Calculated properties

DFT-r2SCAN gives Ti3IrSi4 (space group Pm) (-2% uniaxial strain along [001]) a density of electronic states g(E) within roughly 0.2 eV on either side of the Fermi level of 0.473 states/eV per atom. MACE-MPA-0 (machine-learned potential) predicts that Mn4HgO8 (space group C2/m, #12) (remark: doubtful) has a mean atomic volume of 21 Å^3/atom.